DFT results

Compound; Space group; System; measured; Functional; Calculated band gap [eV]
TiW3; No. 40; -; -; HISS+SOC; 0.00
cesium dibromoiodide; No. 194; -; -; r2SCAN meta-GGA; 2.39
GaIn4P2As3; Imm2; +1% biaxial strain in the (001) plane; -; HSE06 hybrid DFT; 0.77
B2BrClO6Sr4; No. 156; with the lattice vectors of Ba4B2O6BrCl; -; DFT (PBEsol); 3.19
CsNaSe; No. 187; -; -; DD-PBE0; 3.17
Ga5Al3P5As3; P3m1; on the lattice of In5Al3P5As3; -; rSCAN; 0.79
CsO3RbSn2; No. 166; -; -; QSGW; 2.89
Ag2Se3Ti; No. 44; -; -; PBE0+SOC; 2.25
BaTaO3; Pm-3m; -; -; LDA+SOC; 0.00
Ba3V2O8; R-3m; +1.5% uniaxial strain along [1-100]; unstrained Ba3V2O8 (rhombohedral, R-3m): optical gap = 4.0 eV (fundamental absorption boundary, optical absorption); HSE06 hybrid DFT; 5.36
Al2GaLaN4; No. 25; -; -; optB86b-vdW; 0.88
GeLa2Rh3; No. 166; under biaxial strain of -3% in the (0001) plane; -; r2SCAN meta-GGA; 0.00